Within HSE06, ordered LiMg0.5Cd0.5Sb (P-4m2) is found to have a total magnetic moment per atom of 0.00 Bohr magnetons per atom.